Computed values

ordered Cs0.2Rb0.8Br [I4/mmm], (001) surface, 17.3 Å film by PBEsol → surface energy per unit area 0.11 J m-2
Ta3Nb4CN6 [P3m1], As dopant on a N site (As_N) (site 1 of 6), 4.17% As by HSE06 → density of electronic states g(E) within roughly 0.4 eV on either side of the Fermi level 0.183 states/eV per atom
WMo2SnS8 [Pm], freestanding sheet, 1 layer by SevenNet-l3i5 (machine-learned potential) (remark: doubtful: it includes the strain energy of another functional's geometry) → formation enthalpy -0.62 eV per atom
MgYZn [P31m], Cd substituting for Mg, 1 in 9 by r²SCAN → density of electronic states g(E) within roughly 0.4 eV on either side of the Fermi level 0.634 states/eV per atom
La2ScTe2S2 [I4/mmm] by MS-PBEl (remark: doubtful: it includes the strain energy of another functional's geometry) → formation enthalpy -1.78 eV per atom
MgCdSe2 [I-42d] by PBEsol → bulk modulus K 49 GPa
Si11C [P-4m2], neutral Si vacancy defect (Vac_Si) (site 5 of 6), 48-atom cell by HSE06 → density of electronic states g(E) within roughly 0.4 eV on either side of the Fermi level 0.082 states/eV per atom
CoNiSi2 [P21], (100) surface, 8.8 Å film by PET-OMat-S (machine-learned potential) → surface energy per unit area 1.77 J m-2
rhombohedral BiFeO3, P dopant on a Bi site (P_Bi), 1 in 8 by HSE06 → calculated largest energy gap near the Fermi level 3.032 eV, calculated HOMO-LUMO gap 3.032 eV, total spin moment m_s of the cell 0.000 μ_B, largest single-site spin moment (m_max) 4.084 μ_B
ordered In0.2Ga0.8N [Imm2], As dopant on a N site (As_N) (next to 2 Ga and 2 In), 1 in 15 by TASK → calculated largest energy gap near the Fermi level 1.053 eV, calculated HOMO-LUMO gap 1.053 eV [expt.: In0.2Ga0.8N (alloy, P63mc): band gap = 2.4 eV (film, 298 K, n-type, corrected for Fermi energy using interpolated electron mass, resonant Raman scattering)]
K2H2MnOF5 [P21/m], N dopant on an O site (N_O), 1 in 4 by r2SCAN+rVV10 (remark: not the ground state; doubtful: it includes the strain energy of another functional's geometry) → substitution energy 4.35 eV
Mg3La2Co2 [C2/m], (100) surface, 9.9 Å film by PBEsol+DMFT → maximum long-time d-shell magnetic moment in the paramagnetic phase 0.338 μ_B, largest instantaneous d-shell moment m_inst 1.465 μ_B, quasiparticle mass renormalisation 1.377